DFT results

When a Zn atom (neighbours O at 1.95, 2.04 and 2.05 Å; H at 1.61 Å; nearest metal Zn at 2.75 Å; 1.61 Å from the defect) at an O vacancy holding two H (charge 0; as two H on metals; the missing O was bonded to 3 Zn; nearest metals Zn at 1.6 Å, Zn at 2.1 Å, Zn at 2.3 Å, Zn at 3.1 Å and In at 3.7 Å) in amorphous InGaZnO4 (cooled at 270 K/ps) is calculated with LAK ΔSCF on r²SCAN geometries (remark: not checked against measurements; a learned potential made the glass), the core-level Zn 2p binding-energy shift (relative to its element's mean in the defect-free film) is 0.07 eV.